First-principles data

* GaMe3 adsorbed on GaAs(110), with one OH on each top Ga and one H on each top As, undissociated, 0.74 molecules/nm²: r²SCAN+rVV10 (remark: the surface is metastable, as it has a lower form; at best metastable, as a reacted form is lower in r2SCAN+rVV10) shortest Ga_ads–O_surf bond distance 2.09 angstrom, largest Δr(Ga–C) upon adsorption 0.029 angstrom